DFT results

When Ga2TiO4Se (space group Pbcm) is calculated with r2SCAN+U+rVV10, the heat of formation is -2.22 eV/atom.